{"formula": "anatase TiO₂ with 4 Ti replaced by Ce in a supercell of 8 formula units", "case": "single quasirandom supercell with P21 symmetry at zero stress", "xc": "r²SCAN+rVV10", "remark": "not checked against measurements; the anatase cell is probably only metastable; the anatase cell is partly reconstructed", "average distance from Ce to its bonded neighbors [Å]": 2.251, "shortest Ce bond length [Å]": 2.140, "effective number of neighbours coordinating cerium": 5.9, "maximum Ce displacement from the ideal position [Å]": 0.69, "average distance from Ti to its bonded neighbors [Å]": 1.912, "shortest Ti bond length [Å]": 1.791}